Calculated properties

Task: estimate the DD-RSH-CAM result for interstitial Au in rutile SnO2 (space group P42/mnm) (remark: a lower state may be missing; spin-orbit coupling matters here, and is left out; less sure for a partly filled d or f shell; the carriers may be the host's own; a charge may not be stable; the host's gap may be too wide; this method missed its lab check).
Answer: (4+/3+) CTL above the VBM 0.84 eV and (4+/3+) CTL below the CBM 3.30 eV

Task: estimate the r²SCAN+rVV10 on r²SCAN geometries result for normal-density amorphous SiO2 prepared by bond switching with a single In interstitial (cell average, taking the minimum-energy configuration from each cell) (remark: not checked against measurements; the glass is a bond-switching model; inside a band).
Answer: (3+/2+) CTL above the VBM -0.24 eV and (2+/+) CTL above the VBM -0.06 eV

Task: estimate the r²SCAN with HSE06 band edges result for Ag substituting for Si (AgSi) in zinc-blende GeSi (remark: less sure for a partly filled d or f shell).
Answer: (0/-) CTL above the VBM 0.66 eV and (0/-) CTL below the CBM 0.43 eV

Q: What does DFT-r2SCAN give for a technetium-for-gallium substitution in 3C-gallium monophosphide (total magnetic moment 0 μB for q = 0 and 1 μB for q = -1) (remark: this method missed its lab check)?
A: The (0/-) CTL above the VBM is 1.45 eV and the (0/-) CTL below the CBM is 0.40 eV.